- tetragonal Ba2GaAl4Si3 [P-4m2, No. 115], point defect V_Ba×, 30-atom supercell, referenced to the pure elements: optB86b-vdW (remark: doubtful: it includes the strain energy of another functional's geometry) formation energy E_f 2.58 eV
- tetragonal Rh4Co5 [I4/mmm, No. 139], (110)-oriented surface, 10.8 Å thick: rev-vdW-DF2 (remark: doubtful: it includes the strain energy of another functional's geometry) specific surface energy 2.57 J/m2